rhombohedral lutetium zirconium titanium oxide Lu4Zr3TiO14 (space group R-3m, rhombohedral) by MACE-MPA-0 (machine-learned potential) -> Debye temperature (elastic) 497.2 K
rhombohedral yttrium scandium aluminum oxide Y2ScAlO6 (space group R-3, rhombohedral) by PBEsol -> Debye temperature (elastic) 585.6 K